First-principles data

Crystal  Space group  System  Functional  Remark  Result
tetragonal barium iron niobate (Ba2FeNbO6)  #139  -  r2SCAN  -  volume 13.4 Å³ per atom
trigonal TiSiC2  #156  P3m1-type order, 12% pairs of dissimilar atoms  revPBE  doubtful: it includes the strain energy of another functional's geometry  formation energy -0.17 eV per atom
tetragonal Co2Fe2N  #123  (001) biaxial strain, ε = -3.6%  PET-OMat-S (machine-learned potential)  -  energy relative to the unstrained cell 30.30 meV/atom; mean in-plane stress, positive in tension -12.89 GPa
Ba2SnTiO6  P4/mmm  -3% biaxial strain in the (110) plane  rigid-ion Morse (force field)  -  energy relative to the unstrained cell 20.71 meV/atom; mean in-plane stress, positive in tension -8.694 GPa
trigonal LiYOS  #156  -  r2SCAN  -  mean electron effective mass 0.81 electron masses
tetragonal AgCuRu  #107  (110) biaxial strain, ε = +1%  r2SCAN  -  density of states within about 0.2 eV of the Fermi level 0.843 states/eV per atom; mean Fermi velocity 4.100 10⁵ m/s
ZrNbC2  P4/mmm  -  PBE+rVV10L  -  density of states within about 0.2 eV of the Fermi level 0.321 states/eV per atom; mean Fermi velocity 6.603 10⁵ m/s
tetragonal GeZrO4  #123  -  PBEsol  -  formation energy -2.22 eV per atom